With GGA-PBEsol, we obtain for ZrTiN2 (space group No. 187) ((0001) in-plane biaxial strain of -0.75%) (remark: doubtful) an average Fermi velocity of 4.343 10⁵ m/s. With GGA-PBEsol, we obtain for L12 NbRu3 ((001) in-plane biaxial strain of -1.6%) a DOS near EF (about ±0.2 eV) of 1.083 states/eV per atom, an average Fermi velocity of 4.925 10⁵ m/s, a strain energy of 9.403 meV atom⁻¹ and a half-trace of the in-plane stress tensor (compression negative) of -6.827 GPa.